{"formula": "Ca2(Se2O5)(SeO3)", "sg": "P-1", "case": "S on O's site, site 2i at 0.25 0.07 0.96", "xc": "HSE06", "(4+/2+) level relative to the valence band maximum [eV]": 1.06, "(4+/2+) level's depth below the conduction band minimum [eV]": 3.86, "(2+/0) level relative to the valence band maximum [eV]": 1.48, "(2+/0) level's depth below the conduction band minimum [eV]": 3.44}
{"formula": "BaIn2O4", "sg": "P21/m", "case": "F on O's site, site 2e at 0.04 0.25 0.69", "xc": "HSE06", "(1+/0) level relative to the valence band maximum [eV]": 3.67, "(1+/0) level's depth below the conduction band minimum [eV]": 0.03}
{"formula": "BaSrMgSi2O7", "sg": "P2_1", "case": "Li_Mg", "xc": "HSE06", "remark": "further charges may be stable", "(0/1-) level relative to the valence band maximum [eV]": 1.13, "(0/1-) level's depth below the conduction band minimum [eV]": 5.17}
{"formula": "Cu2ZnSnSeS3", "sg": "P1", "case": "Al_Zn", "xc": "DD-RSH-CAM", "(1+/0) level relative to the valence band maximum [eV]": 1.53, "(1+/0) level's depth below the conduction band minimum [eV]": 0.01}
{"formula": "sphalerite-type CdTe", "case": "v_Te-Ag_Cd pair", "xc": "HSE06", "(1+/1-) level relative to the valence band maximum [eV]": 1.37, "(1+/1-) level's depth below the conduction band minimum [eV]": 0.14}
{"formula": "hafnon (HfSiO4)", "case": "Y_Hf-B_Si pair", "xc": "HSE06", "(0/1-) level relative to the valence band maximum [eV]": 1.55, "(0/1-) level's depth below the conduction band minimum [eV]": 5.69, "(1-/2-) level relative to the valence band maximum [eV]": 1.61, "(1-/2-) level's depth below the conduction band minimum [eV]": 5.63}
{"formula": "MgBeS2", "sg": "I-42d", "case": "Al_Be", "xc": "DD-RSH-CAM", "remark": "further charges may be stable", "(1+/1-) level relative to the valence band maximum [eV]": 4.63, "(1+/1-) level's depth below the conduction band minimum [eV]": 0.37}
{"formula": "BaY4Si5O17", "sg": "P2_1/m", "case": "H_i", "xc": "r2SCAN with HSE06 band edges", "(1+/1-) level relative to the valence band maximum [eV]": 4.32, "(1+/1-) level's depth below the conduction band minimum [eV]": 2.32}
{"formula": "Mg4Se3S", "sg": "Pmn2_1", "case": "F_S", "xc": "HSE06", "(1+/0) level relative to the valence band maximum [eV]": 3.03, "(1+/0) level's depth below the conduction band minimum [eV]": 0.83, "(0/1-) level relative to the valence band maximum [eV]": 3.29, "(0/1-) level's depth below the conduction band minimum [eV]": 0.57}
{"formula": "In3AsSe6", "sg": "P-1", "case": "v_In, site 2i at 0.24 0.68 0.28", "xc": "r2SCAN+rVV10 with HSE06 band edges", "remark": "further charges may be stable", "(1+/1-) level relative to the valence band maximum [eV]": 0.32, "(1+/1-) level's depth below the conduction band minimum [eV]": 1.09, "(1-/3-) level relative to the valence band maximum [eV]": 1.05, "(1-/3-) level's depth below the conduction band minimum [eV]": 0.36}
{"formula": "cubic GaAs", "case": "v_Ga-In_Ga pair", "xc": "r²SCAN", "remark": "In_Ga–v_Ga can rearrange into a lower defect", "(0/1-) level relative to the valence band maximum [eV]": 0.10, "(1-/2-) level relative to the valence band maximum [eV]": 0.32, "(2-/3-) level relative to the valence band maximum [eV]": 0.60}
{"formula": "ZnIn2SnP4", "sg": "I-42m", "case": "Zr_In", "xc": "r2SCAN with HSE06 band edges", "remark": "further charges may be stable", "(1+/0) level relative to the valence band maximum [eV]": 1.12, "(1+/0) level's depth below the conduction band minimum [eV]": 0.33}
{"formula": "BaPtCl6", "sg": "C2/c", "case": "Fe_Pt", "xc": "HSE06", "(1+/0) level relative to the valence band maximum [eV]": 0.07, "(1+/0) level's depth below the conduction band minimum [eV]": 3.03, "(0/1-) level relative to the valence band maximum [eV]": 0.87, "(0/1-) level's depth below the conduction band minimum [eV]": 2.23}
{"formula": "Ga5P3Se3", "sg": "Pmm2", "case": "Mg on Ga's site, site 2g at 0 0.34 0.01", "xc": "DD-RSH-CAM", "remark": "further charges may be stable", "(1+/0) level relative to the valence band maximum [eV]": 0.22, "(1+/0) level's depth below the conduction band minimum [eV]": 1.58, "(0/1-) level relative to the valence band maximum [eV]": 0.55, "(0/1-) level's depth below the conduction band minimum [eV]": 1.25}
{"formula": "cubic diamond (C)", "case": "As_C", "xc": "r²SCAN", "(1+/0) level relative to the valence band maximum [eV]": 4.33}
{"formula": "Cu2AlBSe4", "sg": "I-4", "case": "N on Se's site", "xc": "DD-RSH-CAM", "(0/1-) level relative to the valence band maximum [eV]": 0.55, "(0/1-) level's depth below the conduction band minimum [eV]": 2.54}
{"formula": "Sc2Se3", "sg": "C2/m", "case": "As_Se, site 8j at 0.25 0.34 0.76", "xc": "DD-RSH-CAM", "(3+/2+) level relative to the valence band maximum [eV]": 0.20, "(3+/2+) level's depth below the conduction band minimum [eV]": 1.45, "(2+/1+) level relative to the valence band maximum [eV]": 0.25, "(2+/1+) level's depth below the conduction band minimum [eV]": 1.39, "(1+/0) level relative to the valence band maximum [eV]": 0.26, "(1+/0) level's depth below the conduction band minimum [eV]": 1.39}
{"formula": "monoclinic Ga2Se3", "case": "Zn_Ga, site 4a at 0 0.09 0", "xc": "r2SCAN with HSE06 band edges", "remark": "further charges may be stable", "(0/1-) level relative to the valence band maximum [eV]": 0.53, "(0/1-) level's depth below the conduction band minimum [eV]": 1.58}
{"formula": "HfZrO4", "sg": "Pc", "case": "Y_Hf-Ta_Hf pair, an ordered alloy", "xc": "PBE0", "remark": "some electrons of Ta_Hf–Y_Hf(-4) may be the host's own", "(1-/4-) level relative to the valence band maximum [eV]": 5.63}
{"formula": "Zn4TeSe3", "sg": "P-43m", "case": "Li_Zn", "xc": "HSE06", "remark": "further charges may be stable", "(0/1-) level relative to the valence band maximum [eV]": 0.10, "(0/1-) level's depth below the conduction band minimum [eV]": 2.03}
{"formula": "BaCaMgSbP", "sg": "Cmc2_1", "case": "Al_Mg", "xc": "HSE06", "(1+/0) level relative to the valence band maximum [eV]": 1.28, "(1+/0) level's depth below the conduction band minimum [eV]": 0.02}
{"formula": "4H-SiC", "case": "complex formed by a substitutional vanadium impurity at the silicon site and a substitutional fluorine impurity at the carbon site", "xc": "HSE06", "remark": "F_C–V_Si(+4) may not be converged", "(4+/3+) level relative to the valence band maximum [eV]": 0.14, "(4+/3+) level's depth below the conduction band minimum [eV]": 3.00}
{"formula": "ferroelectric LiTaO3", "sg": "R3c", "case": "Ta_i", "xc": "HSE06", "(5+/4+) level relative to the valence band maximum [eV]": 4.11, "(5+/4+) level's depth below the conduction band minimum [eV]": 1.29, "(4+/3+) level relative to the valence band maximum [eV]": 4.26, "(4+/3+) level's depth below the conduction band minimum [eV]": 1.14, "(3+/1+) level relative to the valence band maximum [eV]": 4.62, "(3+/1+) level's depth below the conduction band minimum [eV]": 0.79}
{"formula": "β-Ga2O3", "sg": "C2/m", "case": "Li on Ga's site next to Zn on Ga's site", "xc": "r²SCAN", "remark": "the host may rearrange around Li_Ga–Zn_Ga(+1)", "(1+/0) level relative to the valence band maximum [eV]": 0.28}
{"formula": "C16H6O8Pb2", "sg": "C2/m", "case": "N_O, site 8j at 0.2 0.19 0.79", "xc": "r2SCAN+rVV10 with HSE06 band edges", "(0/1-) level relative to the valence band maximum [eV]": 1.44, "(0/1-) level's depth below the conduction band minimum [eV]": 1.81}
{"formula": "Ag2CdGeTeSe3", "sg": "Cm", "case": "Sb_Ge", "xc": "r2SCAN+rVV10 with HSE06 band edges", "(1+/0) level relative to the valence band maximum [eV]": 0.47, "(1+/0) level's depth below the conduction band minimum [eV]": 0.23}
{"formula": "HgZn2S3", "sg": "Fdd2", "case": "S_Hg", "xc": "r2SCAN with HSE06 band edges", "remark": "further charges may be stable", "(2+/1+) level relative to the valence band maximum [eV]": 0.17, "(2+/1+) level's depth below the conduction band minimum [eV]": 1.94, "(1+/0) level relative to the valence band maximum [eV]": 0.72, "(1+/0) level's depth below the conduction band minimum [eV]": 1.38, "(0/2-) level relative to the valence band maximum [eV]": 1.61, "(0/2-) level's depth below the conduction band minimum [eV]": 0.50}
{"formula": "β-Si3N4", "sg": "P6_3/m", "case": "Mg_Si-Ge_Si pair", "xc": "PBE0", "(0/1-) level relative to the valence band maximum [eV]": 1.03}
{"formula": "PtSnSe", "sg": "Pca2_1", "case": "Cl_Se", "xc": "r2SCAN with HSE06 band edges", "remark": "further charges may be stable", "(1+/0) level relative to the valence band maximum [eV]": 0.64, "(1+/0) level's depth below the conduction band minimum [eV]": 0.00}
{"formula": "c-Si", "case": "B_Si-Au_Si pair", "xc": "r²SCAN", "remark": "at or just beyond a band edge in HSE06", "(2+/1+) level relative to the valence band maximum [eV]": -0.18}
{"formula": "YAl3N4", "sg": "Cm", "case": "Mg_Al, site 2a at 0.75 0 0.41", "xc": "HSE06", "remark": "further charges may be stable", "(1+/1-) level relative to the valence band maximum [eV]": 0.84, "(1+/1-) level's depth below the conduction band minimum [eV]": 2.90}
{"formula": "monoclinic ZrO2", "sg": "P2_1/c", "case": "Sr_Zr-Ge_Zr pair", "xc": "PBE0", "(2-/4-) level relative to the valence band maximum [eV]": 4.62}